[r2SCAN meta-GGA] K3RbAg2Sb2 (Pm, no. 6): volume = 35.2 Å³ per atom
[DFT-LDA] rubidium hydrosulfide (Cmcm, no. 63): volume = 22.9 Å³ per atom